Calculated properties

In5Al3P3As5 [Pm], neutral As-on-P antisite (next to 4 In), 32-atom cell, from the pure elements by LDA (remark: doubtful: it includes the strain energy of another functional's geometry) → formation energy E_f 0.07 eV
rhombohedral Cu6Pt [No. 148], neutral point defect O_{i}, supercell of 28 atoms, under copper-rich conditions by MACE-MPA-0 (machine-learned potential) → formation energy E_f -0.03 eV
hexagonal BaIn6Pt4 [No. 187], neutral point defect Vac_{In} (12-fold site), 33-atom host supercell, chemical potentials taken from the elemental phases by optB88-vdW (remark: doubtful: it includes the strain energy of another functional's geometry) → formation energy E_f 1.30 eV
hexagonal CGeHfZr [No. 187], neutral point defect Vac_{Ge} (next to 6 Zr), 32-atom host supercell, chemical potentials taken from the elemental phases by LDA (remark: doubtful: it includes the strain energy of another functional's geometry) → formation energy E_f 2.61 eV
tetragonal Pd8Pt [No. 139], neutral point defect B_{i}, supercell of 27 atoms, under palladium-rich conditions by r²SCAN → formation energy E_f -1.10 eV
trigonal Pb2Se2SnTe [No. 156], neutral point defect Sn_{Pb} (next to 3 Se and 3 Te), 24-atom host supercell, chemical potentials taken from the elemental phases by HSE (remark: doubtful: the cells may differ in a second way, such as a distortion that only some of them made, so their differences needn't come from the stated change) → formation energy E_f 0.39 eV
rhombohedral Mg2S8ScTi3 [No. 166], neutral point defect Vac_{Ti}, 28-atom host supercell, chemical potentials taken from the elemental phases by HSE (remark: doubtful: it includes the strain energy of another functional's geometry) → formation energy E_f 3.14 eV
YScCu [P31m], neutral Y vacancy, 27-atom cell, from the pure elements by BEEF-vdW (remark: doubtful: it includes the strain energy of another functional's geometry) → formation energy E_f 2.63 eV